First-principles data

| Compound | Space group | Functional | Plasma frequency [eV] | Rms Fermi velocity [×10⁵ m/s] | Resistivity times mean free path [×10⁻¹⁶ Ω m²] | Lowest plasma frequency [eV] | Highest plasma frequency [eV] | Resistivity times mean free path along best axis [×10⁻¹⁶ Ω m²] |
|---|---|---|---|---|---|---|---|---|
| Sc2AgGe2 | P4/mbm | r2SCAN | 3.69 | 4.41 | 17.3 | 3.46 | 3.81 | 16.4 |
| BaSrNi2 | Amm2 | r2SCAN | 2.35 | 3.33 | 31.5 | 2.11 | 2.76 | 21.5 |
| LaRh2B2N | I4/mmm | r2SCAN | 4.26 | 7.62 | 21.0 | 4.14 | 4.49 | 18.9 |
| MnPd9Sn2 | P4/mmm | r2SCAN | 3.43 | 3.47 | 17.1 | 3.30 | 3.49 | 16.9 |
| Hf3NiRh2Ga3 | P-62m | r2SCAN | 2.55 | 3.10 | 27.1 | 1.39 | 3.95 | 12.3 |
| Ta5Mo4Ni | P4/mmm | r2SCAN | 4.75 | 4.66 | 11.7 | 3.65 | 5.22 | 9.65 |
| Ta2Pd8Ga | Immm | r2SCAN | 3.14 | 4.24 | 23.2 | 1.85 | 3.62 | 17.1 |
| MgNiCu2 | I4/mmm | r2SCAN | 6.44 | 7.07 | 8.55 | 6.22 | 6.86 | 7.07 |